First-principles data

The reaction N-H* + SiH3(NiPr2) → N-SiH3* + HNiPr2 (first ligand exchange) on amorphous Si3N4 with 4.3 NH2 and 4.3 NH per nm² (computational cell spanning 1.16 nm^2) was studied in r2SCAN+rVV10 (remark: its edge-sharing tetrahedra may be unusually reactive; one patch of a glass that a learned potential made), where its length of the new Si-N bond in the product equals 1.70 Å.